With r2SCAN, we obtain for Mg at the Σ13 (510)[001] symmetric tilt grain boundary in fcc Al (substituting for Al 2.0 Å from the boundary plane, one solute atom per 1.22 nm²) (remark: this method missed its lab check) a segregation energy relative to a substitutional site in bulk Al (negative = favorable segregation) of -0.12 eV.